Q: What does DFT (PBEsol) give for YPd₃Ga₄ (space group P4/mmm) (remark: without LO-TO splitting)?
A: The top optical phonon is 222 cm-1.

Task: estimate the DFT (PBEsol) result for Mn₆N (space group P-31m).
Answer: computed band gap 0.0 eV

Task: estimate the r2SCAN meta-GGA result for MgZn₃Se₃Te (space group Amm2) ((001)-plane biaxial strain: -3%).
Answer: lowest optical phonon at the zone centre (negative if imaginary) 45.74 cm⁻¹, mean electronic relative permittivity 6.172 and long-wavelength refractive index (mean over directions) 2.484

Q: What does DFT-LDA give for SrCuPb (space group P6₃/mmc)?
A: The density of states within about 0.2 eV of the Fermi level is 0.855 states/eV per atom.